First-principles data

Q: What does HSE06 (relaxed in HSE06) give for V_O defect in amorphous In-Zn oxide, In/Zn = 1/1 (mean value over the sites) (remark: a learned potential made the glass; probably too shallow; leaves out levels buried in the valence band, so may be too shallow; some of its traps are shallow in r2SCAN, and may ionise in a larger cell)?
A: The occupied Kohn–Sham defect level relative to the CBM, q = 0 is -1.03 eV.

Q: What does HSE give for V_O defect in amorphous Ga-Zn oxide, Ga/Zn = 1/2 (site-averaged (4 sites), O site coordinated by 2 Ga + 1 Zn) (remark: a learned potential made the glass; probably too shallow; leaves out levels buried in the valence band)?
A: The occupied Kohn–Sham defect level relative to the CBM, q = 0 is -2.07 eV.

Task: estimate the HSE06 (relaxed in HSE06) result for V_O in a-In-Ga-Zn-O (In:Ga:Zn = 1:1:2) (mean value over the sites) (remark: a learned potential made the glass; probably too shallow; leaves out levels buried in the valence band, so may be too shallow; some of its traps are shallow in r2SCAN, and may ionise in a larger cell).
Answer: occupied Kohn–Sham defect level relative to the CBM, q = 0 -1.53 eV

Q: What does HISS give for V_OH defect (one H inside an O vacancy) in a-In-Ga-Zn-O with In:Ga:Zn = 10:1:1 (mean value over the sites) (remark: a learned potential made the glass; not checked against measurements; leaves out levels buried in the valence band, so may be too shallow; some of its traps are shallow in r2SCAN, and may ionise in a larger cell)?
A: The occupied Kohn–Sham defect level relative to the CBM, q = -1 is -0.98 eV.

Task: estimate the r²SCAN result for V_O in a-In-Ga-Zn-O (In:Ga:Zn = 1:2:1) (mean value over the sites) (remark: a learned potential made the glass; probably too shallow; leaves out levels buried in the valence band, so may be too shallow).
Answer: occupied Kohn–Sham defect level relative to the CBM, q = 0 -1.08 eV

Q: What does HSE give for an H at an O vacancy site in amorphous In Zn oxide with In and Zn in the atomic ratio 1:3 (site-averaged (4 sites) with 2 In + 2 Zn in the surrounding shell) (remark: a learned potential made the glass; not checked against measurements; leaves out levels buried in the valence band; some of its traps are shallow in r2SCAN, and may ionise in a larger cell)?
A: The occupied Kohn–Sham defect level relative to the CBM, q = -1 is -0.59 eV.

Q: What does HSE give for an H at an O vacancy site in amorphous In Ga oxide with In and Ga in the atomic ratio 2:1 (site-averaged (3 sites) with 1 In + 2 Ga in the surrounding shell) (remark: a learned potential made the glass; not checked against measurements; leaves out levels buried in the valence band; some of its traps are shallow in r2SCAN, and may ionise in a larger cell)?
A: The occupied Kohn–Sham defect level relative to the CBM, q = -1 is -0.81 eV.

Q: What does HISS give for an O vacancy in amorphous In2O3 (mean over sites) (remark: a learned potential made the glass; leaves out levels buried in the valence band, so may be too shallow; some of its traps are shallow in r2SCAN, and may ionise in a larger cell)?
A: The occupied Kohn–Sham defect level relative to the CBM, q = 0 is -1.06 eV.

Task: estimate the HSE result for an O vacancy holding one H in amorphous In-Zn oxide (In:Zn = 1:5) (mean over sites) (remark: a learned potential made the glass; not checked against measurements; leaves out levels buried in the valence band, so may be too shallow; some of its traps are shallow in r2SCAN, and may ionise in a larger cell).
Answer: occupied Kohn–Sham defect level relative to the CBM, q = -1 -0.43 eV

Q: What does HSE06 (relaxed in HSE06) give for V_O in a-InGaZnO₄ (cooling rate 3 K/ps) (mean value over the sites) (remark: a learned potential made the glass; probably too shallow; leaves out levels buried in the valence band, so may be too shallow; some of its traps are shallow in r2SCAN, and may ionise in a larger cell)?
A: The occupied Kohn–Sham defect level relative to the CBM, q = 0 is -1.53 eV.

Task: estimate the r²SCAN result for interstitial H in amorphous Ga-Zn oxide (Ga:Zn = 1:5) (mean over sites) (remark: a learned potential made the glass; not checked against measurements; leaves out levels buried in the valence band, so may be too shallow; some of its traps are shallow in r2SCAN, and may ionise in a larger cell).
Answer: filled Kohn-Sham defect level relative to the conduction band minimum (charge -1, as a hydroxyl beside two trapped electrons) -0.38 eV

Q: What does HSE give for V_O in a-In-Ga-Zn-O (In:Ga:Zn = 4:2:3) (site-averaged (4 sites), O site coordinated by 3 In + 1 Zn) (remark: a learned potential made the glass; probably too shallow; leaves out levels buried in the valence band; some of its traps are shallow in r2SCAN, and may ionise in a larger cell)?
A: The occupied Kohn–Sham defect level relative to the CBM, q = 0 is -0.76 eV.